{"formula": "pristine W(110)", "case": "surface W atom (bonded to 10 W, and to Si of the adsorbate; 0.1 Å above the adsorbate-free surface's top heavy atom) beside the adsorbed product of the step SiH3(NiPr2) → SiH3* + NiPr2*, adsorbed at a surface density of 0.88 × 10¹⁴ per cm²", "xc": "RPBE ΔSCF on r²SCAN+rVV10 geometries", "remark": "its lab check passed, but had no case like this; the product may have lower forms", "W 4f7/2 binding energy (referenced to the Fermi level, calibrated to one measured line) [eV]": 31.08, "ΔEB(W 4f7/2) relative to the substrate line [eV]": -0.31}
{"formula": "orthorhombic Hf0.5Zr0.5O2 between W(001) electrodes", "case": "W atom (bonded to 8 W at 2.51 to 3.32 Å and 2 Hf at 3.04 to 3.53 Å; 2.0 Å from the defect's centre; in the electrode's outer plane that the polarization points towards) at an O vacancy (2.0 Å into the orthorhombic Hf0.5Zr0.5O2 from the electrode's outer plane that the polarization points towards) in a stack", "xc": "PBEsol ΔSCF on r²SCAN geometries", "remark": "atoms' shifts narrowly missed their lab check; one small model of the interface", "W 4f7/2 BE (vs. EF, calibrated to one measured line) [eV]": 30.76, "W 4f BE shift vs. the mean BE inside the defect-free electrode [eV]": -0.27, "ΔE_init(W 4f) relative to the mean binding energy inside the electrode of the defect-free cell [eV]": -0.10, "contribution of final-state effects to the tungsten 4f XPS shift from the mean peak position inside the electrode of the defect-free system [eV]": -0.17}
{"formula": "pristine α-Al2O3(0001)", "case": "W atom (in Cl2OW; bonded to O and 2 Cl, and to 2 O of the surface) of reacted WOCl4 (split into Cl2OW (on Al and O) and 2 × Cl (on Al)), adsorbed at a surface density of 0.73 × 10¹⁴ per cm²", "xc": "HSE06 ΔSCF on r²SCAN+rVV10 geometries", "remark": "its lab check passed, but had no case like this; its calibration, in a metal, may not carry over; other products may be lower; less sure, as electrons probably drifted into a level that the hole pulls down; less sure for a transition metal in a compound", "W 4f7/2 binding energy (referenced to the vacuum level of the adsorbate-free surface, calibrated to one measured line) [eV]": 41.12}
{"formula": "HfO2(-111) (monoclinic, fluorinated, F coverage 18.3 nm⁻²)", "case": "W atom (bonded to 6 F) of intact adsorbed WF6, adsorbed at a surface density of 0.76 × 10¹⁴ per cm²", "xc": "HSE06 ΔSCF on r²SCAN+rVV10 geometries", "remark": "its lab check passed, but had no case like this; the surface is metastable, as it has a lower form; its calibration, in a metal, may not carry over; a bond of the surface opens; less sure, as electrons probably drifted into a level that the hole pulls down; functionals disagree widely; less sure for a transition metal in a compound", "W 4f7/2 binding energy (referenced to the vacuum level of the adsorbate-free surface, calibrated to one measured line) [eV]": 46.37}
{"formula": "distorted form of the adsorbate-free c-TaN(100) surface", "case": "W atom (bonded to 6 F, and to N and Ta of the surface) of intact adsorbed WF6, adsorbed at a surface density of 0.65 × 10¹⁴ per cm²", "xc": "r²SCAN ΔSCF on r²SCAN+rVV10 geometries", "remark": "its lab check passed, but had no case like this; the thin slab distorts; the surface is metastable, as it has a lower form; a lower magnetic state wasn't used; the slab is probably too thin, so it may be 0.4 eV off; its calibration, in a metal, may not carry over; a bond of the surface opens; less sure for a transition metal in a compound", "W 4f7/2 binding energy (referenced to the Fermi level, calibrated to one measured line) [eV]": 33.50}
{"formula": "pristine Mo(110)", "case": "W atom (in Cl3OW; bonded to O and 3 Cl, and to 2 Mo of the surface) of reacted WOCl4 (split into Cl3OW (on Mo) and Cl (on Mo)), adsorbed at a surface density of 0.89 × 10¹⁴ per cm²", "xc": "PBEsol ΔSCF on r²SCAN+rVV10 geometries", "remark": "its lab check passed, but had no case like this; its calibration, in a metal, may not carry over; other products may be lower; less sure for a transition metal in a compound", "W 4f7/2 binding energy (referenced to the Fermi level, calibrated to one measured line) [eV]": 31.98}